Calculated properties

According to r²SCAN, Te_{Sb} (site 6 of 6) in Ga5AlSb6 (#156) (substitution level 1/18) has a lattice parameter a of 4.379 Å, a c lattice constant of 21.19 Å, an average distance from the impurity site to the 4 nearest atoms of 2.765 Å and a relative change in volume per atom of 1.333 %.
At the GGA-PBE level, Nb_{Ta} in C14 Laves phase TaFe2 (substitution level 1/12) shows a lattice parameter a of 4.787 Å, a c lattice constant of 7.848 Å, an average distance from the impurity site to the 16 nearest atoms of 2.842 Å and a relative change in volume per atom of 0.070 %.
According to RPBE, zinc-blende ZnS(110) surface (#216) (13.3 Å thick layer) has a surface energy σ of 0.42 J m⁻².
At the PET-MAD-S 1.6 (machine-learned potential) level, Hf3Ti2N5 (#12) shows a formation enthalpy of -1.94 eV/atom.
At the optB88-vdW level, an isolated sheet of dibismuth tritelluride (#166) (layer count 1) (remark: doubtful: it includes the strain energy of another functional's geometry) shows a formation enthalpy of -0.15 eV/atom.
According to LDA, MgPb4SnSe5S (#6) has a formation energy referenced to the P2/m phases of MgPb4SnS6 and MgPb4SnSe6 of 4.387 meV/atom.
As measured, MoN (phase not stated) has a work function of 5.33 eV (capacitor top electrode material). At the GGA-PBE level, the (11-20) surface of WC-type MoN (P-6m2) (7.2 Å film) shows an electron work function of 4.33 eV.
At the GGA-PBE level, FeNiO2 (#123) shows a volume per atom of 9.8 Å³ per atom.